r2SCAN+rVV10 shifted to the HSE06 gap predicts that monoclinic C5H8CuO5 [P21/c] has a lowest photon energy with direct absorption coefficient α_dir ≥ 1 μm⁻¹ of 4.36 eV, a theoretical E_onset − Eg of 0.10 eV, a lowest photon energy with direct absorption coefficient α_dir ≥ 10 μm⁻¹ of 4.41 eV, a linear absorption coefficient (direct transitions, 589 nm) of 0.00 per μm and a maximum theoretical PV efficiency for a 0.5-micrometer-thick absorber (direct absorption only) of 0.0 %.